DFT results

potassium hexafluoroiridate(V) (R3̄m), (112̄0) surface, 7.6 Å slab by DFT-r2SCAN -> highest spin moment of any atom 1.054 μ_B